DFT results

Pb2CdSnTe4 (P4mm)
functional: PBEsol
frequency of the lowest Γ-point optical mode (negative values denote imaginary frequencies): -25.82 cm-1

TiAl3 (Fmmm)
functional: HSEsol
average DOS within approximately ±0.4 eV of the Fermi level: 0.337 states/eV per atom